With WC, we obtain for the point defect La_Y in YRu2Si2 (I4/mmm) (1 of 5 replaced) a density of states within about 0.4 eV of the Fermi energy of 0.500 states/eV per atom.